crystal & case & theory & remark & O 1s BE shift (initial state only) vs. mean O BE of the defect-free film [eV] & defect-induced initial-state shift in the O 1s binding energy of the same atom [eV] \\
\hline
amorphous In-Ga-Zn oxide (In:Ga:Zn = 3:1:2) & O atom (bonded to 1 In, 1 Ga and 2 Zn; 3.06 Å from the defect) at an O vacancy holding two H (charge +2; as one H on metal and a hydroxyl; the missing O was bonded to 1 In and 2 Zn; nearest metals Zn at 1.9 Å, Zn at 2.0 Å, In at 2.1 Å, In at 3.3 Å and Ga at 3.4 Å) & r2SCAN & not checked against measurements; a learned potential made the glass; without the cell's charged background, about 0.2 eV higher per unit of positive charge; with the core hole its sign may differ & 0.61 & 0.22 \\
amorphous indium gallium oxide with an atomic In:Ga ratio of 1:5 & O atom (bonded to 1 In and 2 Ga; 3.34 Å from the defect) at an O vacancy (charge 0; the missing O was bonded to 3 Ga; nearest metals Ga at 1.5 Å, Ga at 1.8 Å, Ga at 2.4 Å, Ga at 2.9 Å and In at 3.6 Å) & r2SCAN & not checked against measurements; a learned potential made the glass; with the core hole its sign may differ & 0.25 & 0.05 \\